Computed values

Q: What does PBE0-D3(BJ)//ωB97X-D3(BJ) give for WF₆ + GeH₄ → WHF₅ + GeH₃F (gas-phase ligand exchange) (remark: not checked against measurements)?
A: The heat of reaction ΔH at 298 K is 119.8 kJ/mol.

Task: estimate the CCSD(T)//ωB97X-D3(BJ) result for VOCl₃ + SiH₂I₂ → VOCl₂I + SiH₂ClI (gas-phase ligand exchange) (remark: not checked against measurements).
Answer: heat of reaction ΔH at 298 K -15.1 kJ/mol